r²SCAN+rVV10 predicts that Pa₃Li₃Se₈ [No. 166] has a states at the Fermi level per eV per atom of its element (Pa 6d) of 0.051, a states at the Fermi level per eV per atom of its element (Pa 5f) of 1.16 and a states at the Fermi level per eV per atom of its element (Se 4p) of 0.010. r2SCAN gives AlScY [No. 189] a states at the Fermi level per eV per atom of its element (Y 4d) of 0.81, a states at the Fermi level per eV per atom of its element (Sc 3d) of 0.97 and a states at the Fermi level per eV per atom of its element (Al 3p) of 0.31. r2SCAN gives Co₂ScSi₄ [No. 62] a states at the Fermi level per eV per atom of its element (Sc 3d) of 0.34, a states at the Fermi level per eV per atom of its element (Co 3d) of 0.29 and a states at the Fermi level per eV per atom of its element (Si 3p) of 0.14. r2SCAN predicts that Ga₃Pd₂Sr [No. 63] has a states at the Fermi level per eV per atom of its element (Sr 4d) of 0.46, a states at the Fermi level per eV per atom of its element (Pd 4d) of 0.27, a states at the Fermi level per eV per atom of its element (Ga 4s) of 0.042 and a states at the Fermi level per eV per atom of its element (Ga 4p) of 0.45. r²SCAN+rVV10 gives Bi₄La₄O₃S₈F [No. 121] a states at the Fermi level per eV per atom of its element (F 2p) of 0.002. r2SCAN predicts that ordered W₀.₂₅Mo₀.₇₅ [No. 65] has a states at the Fermi level per eV per atom of its element (W 5d) of 0.37 and a states at the Fermi level per eV per atom of its element (Mo 4d) of 0.47. r²SCAN+rVV10 gives Ba2Pd [R3m] a states at the Fermi level per eV per atom of its element (Ba 5d) of 0.44 and a states at the Fermi level per eV per atom of its element (Pd 4d) of 0.024. r2SCAN gives SnAlMg₂ [No. 139] a states at the Fermi level per eV per atom of its element (Al 3p) of 0.37, a states at the Fermi level per eV per atom of its element (Sn 5s) of 0.077 and a states at the Fermi level per eV per atom of its element (Sn 5p) of 0.36. r2SCAN predicts that CrWV₆ [No. 65] has a states at the Fermi level per eV per atom of its element (V 3d) of 1.18, a states at the Fermi level per eV per atom of its element (W 5d) of 0.47 and a states at the Fermi level per eV per atom of its element (Cr 3d) of 0.97. r2SCAN gives Ti₅N₃H₂ [No. 166] a states at the Fermi level per eV per atom of its element (Ti 3d) of 0.83, a states at the Fermi level per eV per atom of its element (N 2p) of 0.12 and a states at the Fermi level per eV per atom of its element (H 1s) of 0.006. r2SCAN gives La6Pt2In [C2/m] a states at the Fermi level per eV per atom of its element (La 5d) of 0.86, a states at the Fermi level per eV per atom of its element (La 4f) of 0.11, a states at the Fermi level per eV per atom of its element (Pt 5d) of 0.13, a states at the Fermi level per eV per atom of its element (In 5s) of 0.017 and a states at the Fermi level per eV per atom of its element (In 5p) of 0.48. r2SCAN gives SnTl₂La [No. 123] a states at the Fermi level per eV per atom of its element (La 5d) of 0.63, a states at the Fermi level per eV per atom of its element (La 4f) of 0.17, a states at the Fermi level per eV per atom of its element (Tl 6s) of 0.11, a states at the Fermi level per eV per atom of its element (Tl 6p) of 0.39, a states at the Fermi level per eV per atom of its element (Sn 5s) of 0.065 and a states at the Fermi level per eV per atom of its element (Sn 5p) of 0.49.